Calculated properties

r2SCAN+rVV10 gives Cs2AgTaS4 in Fddd a √⟨u_a²⟩ of Ta at 298 K of 0.100 Å, a Ta rms displacement from equilibrium along b, ⟨u_b²⟩^(1/2), at 298 K of 0.133 Å, a Ta c-axis RMS displacement at 298 K of 0.138 Å, a √⟨u_a²⟩ of S at 298 K of 0.133 Å, a S rms displacement from equilibrium along b, ⟨u_b²⟩^(1/2), at 298 K of 0.166 Å and a S c-axis RMS displacement at 298 K of 0.168 Å. r2SCAN+U predicts that CoGaCrO4 in P4_122 has a Co c-axis RMS displacement at 298 K of 0.067 Å, an rms vibrational amplitude of cobalt in a direction perpendicular to c at 298 K of 0.067 Å, a Ga c-axis RMS displacement at 298 K of 0.062 Å, an rms vibrational amplitude of gallium in a direction perpendicular to c at 298 K of 0.061 Å, a Cr c-axis RMS displacement at 298 K of 0.056 Å and an rms vibrational amplitude of chromium in a direction perpendicular to c at 298 K of 0.056 Å.